| Crystal | Case | Functional | Remark | Rh 3d5/2 binding energy (referenced to the Fermi level, calibrated to one measured line) [eV] | Rh 3d5/2 binding energy shift relative to the substrate peak [eV] |
|---|---|---|---|---|---|
| bare Rh(111) surface | surface Rh atom (bonded to 9 Rh, and to P of the adsorbate; 0.1 Å above the adsorbate-free surface's top heavy atom) beside intact adsorbed PCl3, surface coverage 1.01 nm⁻² | RPBE ΔSCF on r2SCAN+rVV10 geometries | its lab check passed, but had no case like this; at best metastable, as a reacted form is lower | 307.43 | 0.21 |